Computed values

We ran r2SCAN on HSE06 geometries on a Mn-on-Si substitution (MnSi) in 4H-silicon carbide (polytype 4H, defect charge -1, total spin 2, occupying the quasicubic silicon lattice site, point group close to Cs) and found that its integrated spin density summed over all C sites is 0.10 electrons, its integrated spin density summed over all Mn sites is 3.64 electrons and its integrated spin density summed over all Si sites is 0.27 electrons.